Crystal & Case & Method & Remark & Core-level In 3d binding-energy shift (relative to its element's mean in the defect-free film) [eV] \\
\hline
amorphous In-Ga-Zn-O (In:Ga:Zn = 3:1:2) & In atom (neighbours O at 2.07, 2.08, 2.16, 2.41 and 2.61 Å; H at 1.92 Å; nearest metal Zn at 3.24 Å; 1.92 Å from the defect) at an O vacancy holding one H (charge +1; as H on metal; the missing O was bonded to 3 In; nearest metals In at 2.0 Å, In at 2.0 Å, In at 2.2 Å, Ga at 3.5 Å and Zn at 3.7 Å) & LAK ΔSCF on r2SCAN geometries & not checked against measurements; a learned potential made the glass; without the cell's charged background, about 0.2 eV higher per unit of positive charge & 0.32 \\
InGaZnO4 (amorphous, quench rate = 3 K/ps) & In atom (neighbours O at 2.00, 2.01, 2.20, 2.21 and 2.39 Å; nearest metal Zn at 3.08 Å; 3.88 Å from the defect) at an O vacancy (charge +2; the missing O was bonded to 2 Ga and 1 Zn; nearest metals Ga at 1.9 Å, Ga at 2.0 Å, Zn at 2.7 Å, Zn at 2.8 Å and Zn at 3.2 Å) & HSE06 ΔSCF on r2SCAN geometries & not checked against measurements; a learned potential made the glass; without the cell's charged background, about 0.2 eV higher per unit of positive charge & 0.27 \\